First-principles data

SnAlNaTe4 in #82
functional: PBEsol
elastic stiffness coefficient c44: 8.57 GPa
maximum phonon frequency at Γ (simulation cell): 325.8 cm⁻¹
Poisson's ratio (Voigt–Reuss–Hill average): 0.329
longitudinal sound speed in the polycrystalline material: 2.224 km s⁻¹
v_t (polycrystal): 1.123 km s⁻¹
θ_D^el: 113.8 K

ZrTaMo2 in Fm-3m
functional: M06-SX
calculated E_g: 0.00 eV

Al3Ga2P5 in #160, at 1 GPa
functional: HSE06
calculated E_g: 2.17 eV

LaY3In4S12 in Pm
functional: r2SCAN
remark: doubtful: the cell and its end members may not have kept one structure
ΔE_mix vs. Pnma YInS3 and Pnma LaInS3: 2.867 meV per atom